Calculated properties

## HfZr2C2 in Immm
r²SCAN+rVV10 results
remark: doubtful: it includes the strain energy of another functional's geometry
formation energy: -0.90 eV per atom

## Ta$_8$Re in I4/mmm
SevenNet-l3i5 (machine-learned potential) results
formation energy: -0.11 eV per atom

## hafnium silicate in Cmmm
SevenNet-l3i5 (machine-learned potential) results
formation energy: -2.92 eV per atom
expt.: HfSiO4 (hafnon (zircon structure), I41/amd): formation enthalpy -2050.6 kJ/mol (298 K, drop solution calorimetry)

## Mn$_2$Fe$_2$PdNi$_3$ in C2/m
GGA-PBEsol results
formation energy: 0.00 eV per atom

## ordered MoSe$_{1.5}$Te$_{0.5}$ in P$\bar{1}$, 41% unlike-species pairs, P$\bar{1}$ ordering
BEEF-vdW results
remark: doubtful: it includes the strain energy of another functional's geometry
formation energy: -0.45 eV per atom

## ZnBiAlSeTe$_3$ in P1
r²SCAN results
remark: doubtful: it includes the strain energy of another functional's geometry
formation energy: -0.43 eV per atom

## VHfPtSe6 in P3m1
r²SCAN+rVV10 results
remark: doubtful: it includes the strain energy of another functional's geometry
formation energy: -0.92 eV per atom

## cesium hexachlororhenate in Fm$\bar{3}$m
r²SCAN results
formation energy: -1.63 eV per atom

## Ca3AsClBr2 in P4/mmm
SevenNet-0+D3(BJ) (machine-learned potential) results
formation energy: -2.05 eV per atom

## Si$_2$H$_7$NS in Cc
r²SCAN+rVV10+SOC results
remark: doubtful: it includes the strain energy of another functional's geometry
formation energy: -0.24 eV per atom

## NiSnCl6 in R-3
SCAN+rVV10 results
remark: doubtful: it includes the strain energy of another functional's geometry
formation energy: -1.09 eV per atom

## Ni$_2$Ag$_6$In in Immm
r²SCAN results
formation energy: 0.14 eV per atom

## Au$_3$AgIn$_3$Sb$_2$ in I$\bar{4}$m2
HSE results
formation energy: -0.11 eV per atom

## ScPtPdCu in Pmmm
GGA-PBEsol results
formation energy: -0.81 eV per atom

## Pt2Zn4GaSi in P-6
TM results
remark: doubtful: it includes the strain energy of another functional's geometry
formation energy: -0.39 eV per atom

## Mn2Hf2CSi2 in I4/mmm
PET-OMat-S (machine-learned potential) results
formation energy: -0.61 eV per atom